First-principles data

r²SCAN shifted to the HSE06 gap + SOC gives bismuth stannate in Cc a direct absorption edge (α = 1 μm⁻¹) of 3.62 eV, a theoretical absorption onset relative to the band gap of 0.27 eV, a direct absorption edge (α = 10 μm⁻¹) of 3.88 eV, an α_direct at λ = 589 nm of 0.00 per μm and an ideal solar conversion efficiency of a 0.5 micron thick PV cell without phonon-assisted absorption of 1.0 %.